Task: estimate the r²SCAN+rVV10 result for Cs2NpPuSe4 [P2/m].
Answer: occupation n_5p per Cs atom 6.0, VBM-referenced center of mass of the occupied Cs 5p partial DOS -9.58 eV, occupation n_6d per Np atom 1.9, occupation n_5f per Np atom 4.2, VBM-referenced center of mass of the occupied Np 5f partial DOS -0.71 eV and occupation n_6d per Pu atom 2.0

Q: What does r²SCAN+U+rVV10 give for Br8Cu2LiRb3 [C2/m]?
A: The Cu quadrupolar coupling constant C_Q (absolute value) is 87.3 MHz and the position of the highest-frequency peak in the copper NQR spectrum is 44.5 MHz.

Task: estimate the r2SCAN meta-GGA result for TaPd9Sb2 [P4/mmm].
Answer: enthalpy of formation -0.40 eV/atom

Task: estimate the r2SCAN meta-GGA result for NaGaS2 [I-42d].
Answer: valence-band hole effective mass within the ab plane 1.2 m0 and hole effective mass along the c axis 0.52 m0

Q: What does r²SCAN+rVV10 shifted to the HSE06 gap give for TlS2O6F2 [P-3]?
A: The n_∞ is 1.72, the ε_∞ is 2.98, the refractive index at 589 nm is 1.80, the Δn(λ → ∞) is 0.076, the Δn(589 nm) is 0.181 and the direct absorption edge (α = 1 μm⁻¹) is 1.39 eV.

Q: What does r2SCAN meta-GGA give for In3Ti4Zn [P4/mmm]?
A: The occupation n_3d per Ti atom is 3.0, the centre of gravity of the occupied Ti 3d states with respect to the Fermi energy is -1.43 eV, the occupation n_3d per Zn atom is 9.9, the centre of gravity of the occupied Zn 3d states with respect to the Fermi energy is -7.36 eV, the occupation n_5s per In atom is 1.1 and the centre of gravity of the occupied In 5s states with respect to the Fermi energy is -6.38 eV.

Q: What does r2SCAN meta-GGA give for Pd5Ta [Cmmm]?
A: The elastic constant C11 is 280 GPa, the elastic constant C12 is 166 GPa, the elastic constant C13 is 161 GPa, the elastic constant C22 is 274 GPa, the elastic constant C23 is 157 GPa and the elastic constant C33 is 284 GPa.

Task: estimate the r²SCAN+rVV10 result for In4Mn4S5Se5 [Cm].
Answer: occupation n_3d per Mn atom 5.3, VBM-referenced center of mass of the occupied Mn 3d partial DOS -3.00 eV, occupation n_5s per In atom 1.0, VBM-referenced center of mass of the occupied In 5s partial DOS -7.25 eV, occupation n_5p per In atom 1.6 and occupation n_4p per Se atom 4.6